Calculations on La₂NiO₃F₂ [Cccm, orthorhombic] with hybrid DFT (HSE06) yield a sizes of the largest moments within atomic spheres (Ni) of 1.69 μB. Calculations on Ag6NiF12 [R-3] with hybrid DFT (HSE06) yield a sizes of the largest moments within atomic spheres (Ni) of 1.67 μB, a sizes of the largest moments within atomic spheres (Ag) of 0.42 μB and a sizes of the largest moments within atomic spheres (F) of 0.15 μB.